Computed values

Within r2SCAN, Cu<sub>4</sub>PtNb (F-43m) (+1.6% biaxial strain in the (110) plane, other dimensions held) is found to have a DOS near E<sub>F</sub> (about ±0.2 eV) of 0.581 states/eV per atom, an E<sub>strain</sub> of 9.308 meV atom⁻¹ and an average in-plane stress (tensile positive) of 6.925 GPa. Within SOGGA, WHfSe<sub>2</sub>Te<sub>2</sub> (P-6m2) (on the lattice of VWSe2Te2) is found to have a DOS near E<sub>F</sub> (about ±0.2 eV) of 0.678 states/eV per atom. MnPd2In (Fm-3m) (at 10 GPa) was studied in HSE06, where its DOS near E<sub>F</sub> (about ±0.2 eV) equals 0.325 states/eV per atom, its spin polarisation near the Fermi level equals -13.20 % and its largest atomic spin magnetic moment equals 4.445 μB. In the lab, MnPd2In (cubic, Fm-3m) at ambient pressure shows an ordered moment of 4.3 μB (for Mn, 4.2 K). Within BEEF-vdW, Mo6RuAg (Pm-3) is found to have a DOS near E<sub>F</sub> (about ±0.2 eV) of 1.263 states/eV per atom. Within HSE06, InBSb2 (Pmm2) is found to have a DOS near E<sub>F</sub> (about ±0.2 eV) of 0.350 states/eV per atom. La2Ir2Ni (Immm) was studied in rev-vdW-DF2, where its DOS near E<sub>F</sub> (about ±0.2 eV) equals 0.516 states/eV per atom. Within optPBE-vdW, Si3CGe2 (I-4m2) (-2.4% uniaxial strain along [110]) is found to have a DOS near E<sub>F</sub> (about ±0.2 eV) of 0.060 states/eV per atom, an E<sub>strain</sub> of 4.256 meV atom⁻¹ and a stress along the uniaxial loading direction (positive for tension) of -3.115 GPa. AlScBa (P4/nmm) was studied in WC, where its DOS near E<sub>F</sub> (about ±0.2 eV) equals 0.792 states/eV per atom. Within r2SCAN, CrReB<sub>2</sub> (Amm2) is found to have a DOS near E<sub>F</sub> (about ±0.2 eV) of 0.569 states/eV per atom and a mean carrier speed at the Fermi energy of 4.473 10⁵ m/s. BaNbRhAs2 (I-4m2) was studied in AM05, where its DOS near E<sub>F</sub> (about ±0.2 eV) equals 0.778 states/eV per atom. Within SCAN, Cu<sub>3</sub>Ag<sub>2</sub>Ta (P4mm) is found to have a DOS near E<sub>F</sub> (about ±0.2 eV) of 0.472 states/eV per atom. Within PBEsol, FeCuSrB<sub>2</sub> (I-4m2) is found to have a DOS near E<sub>F</sub> (about ±0.2 eV) of 0.593 states/eV per atom, a spin polarisation near the Fermi level of 5.14 % and a largest atomic spin magnetic moment of 0.224 μB. Within LAK, Ni<sub>5</sub>SiAs (P4/mmm) (on the lattice of Ni5GaAs) is found to have a DOS near E<sub>F</sub> (about ±0.2 eV) of 0.621 states/eV per atom. Ru2Si (P-62m) was studied in r2SCAN, where its DOS near E<sub>F</sub> (about ±0.2 eV) equals 0.665 states/eV per atom. Ti3VC2As2 (P3m1) (on the lattice of Ti3VC2Sb2) was studied in r2SCAN, where its DOS near E<sub>F</sub> (about ±0.2 eV) equals 0.486 states/eV per atom. TaVC<sub>2</sub> (R-3m) was studied in r2SCAN, where its DOS near E<sub>F</sub> (about ±0.2 eV) equals 0.397 states/eV per atom, its mean carrier speed at the Fermi energy equals 5.001 10⁵ m/s, its polarization-averaged intraband plasma energy equals 5.399 eV, its bare in-plane plasma frequency ω<sub>p</sub>,ab equals 5.650 eV, its bare c-axis plasma frequency ω<sub>p</sub>,c equals 4.858 eV and its direction-averaged ρλ equals 9.464 10⁻¹⁶ Ω m². Pt<sub>2</sub>Ru<sub>4</sub>MoTa (I4/mmm) was studied in r2SCAN, where its DOS near E<sub>F</sub> (about ±0.2 eV) equals 0.537 states/eV per atom. Within HSE06, Sn<sub>2</sub>Al<sub>3</sub>RuTi<sub>3</sub> (P-62m) is found to have a DOS near E<sub>F</sub> (about ±0.2 eV) of 0.442 states/eV per atom. Within TM, Pd<sub>2</sub>YAl (P4/mmm) (remark: doubtful) is found to have a DOS near E<sub>F</sub> (about ±0.2 eV) of 0.521 states/eV per atom and a mean carrier speed at the Fermi energy of 5.180 10⁵ m/s. Within TM, Al<sub>2</sub>Re<sub>3</sub>Si<sub>4</sub> (C2) is found to have a DOS near E<sub>F</sub> (about ±0.2 eV) of 0.290 states/eV per atom. Within HISS, Al<sub>3</sub>NiPtRh (P3m1) (-1.5% biaxial strain in the (0001) plane) is found to have a DOS near E<sub>F</sub> (about ±0.2 eV) of 0.366 states/eV per atom. AgPt (P-3m1) was studied in r2SCAN, where its DOS near E<sub>F</sub> (about ±0.2 eV) equals 0.571 states/eV per atom, its mean carrier speed at the Fermi energy equals 6.319 10⁵ m/s, its polarization-averaged intraband plasma energy equals 6.787 eV, its bare in-plane plasma frequency ω<sub>p</sub>,ab equals 7.370 eV, its bare c-axis plasma frequency ω<sub>p</sub>,c equals 5.438 eV and its direction-averaged ρλ equals 8.634 10⁻¹⁶ Ω m². SnAg<sub>2</sub>Ba<sub>2</sub>As (P-6m2) was studied in HSE06, where its DOS near E<sub>F</sub> (about ±0.2 eV) equals 0.382 states/eV per atom. Y2CuPt (Fm-3m) was studied in r2SCAN, where its DOS near E<sub>F</sub> (about ±0.2 eV) equals 0.586 states/eV per atom, its mean carrier speed at the Fermi energy equals 5.813 10⁵ m/s, its polarization-averaged intraband plasma energy equals 5.287 eV and its direction-averaged ρλ equals 11.16 10⁻¹⁶ Ω m².